Calculations on the (110) surface of Ru4IrNiAl4 (P4mm) (4.1 Å film) with r²SCAN yield a mean distance to the nearest neighbour of 2.513 Å, a distance between the film's outermost nuclei of 2.801 Å and a shortest distance between two atoms of 2.441 Å.
With GGA-PBEsol, we obtain for a neutral Sc-on-Nb antisite in ScNbCo2Sb2 (Pmn21) (24-atom cell) (remark: doubtful: the moment doesn't fit the electron count, so bands are partly filled on this k-mesh) a net spin moment of the cell of 0.540 μB and a largest spin moment on one atom of 0.084 μB.
With N12, we obtain for substitutional Ga on the Ni site (Ga_Ni) in Al2CuNiPt2Ti2 (P-4m2) (1 out of 4) a density of states within about 0.4 eV of the Fermi level of 0.549 states/eV per atom.
With r²SCAN, we obtain for the (110) facet of Sc3Te4 (C2/m) (3.9 Å thick film) a density of states within about 0.2 eV of the Fermi level of 1.117 states/eV per atom.